First-principles data

Compound & Space group & Case & Functional & Result \\
\hline
Ti3Al7 & P-1 & neutral Al vacancy (site 1 of 4), 30-atom cell & PBEsol+DMFT & largest paramagnetic-state d-shell local moment at long times 0.161 Bohr magnetons; largest unscreened (instantaneous) d-shell local moment 1.662 Bohr magnetons \\
RuBC & Amm2, no. 38 & - & PBEsol+DMFT & largest paramagnetic-state d-shell local moment at long times 0.251 Bohr magnetons; largest unscreened (instantaneous) d-shell local moment 1.633 Bohr magnetons; quasiparticle mass enhancement factor m*/m$_{b}$ 1.270 \\